DFT results

With PET-OMat-S (machine-learned potential), we obtain for cubic BP (Fm$\bar{3}$m) an E − E$_{ZB}$ of 1034 meV atom⁻¹.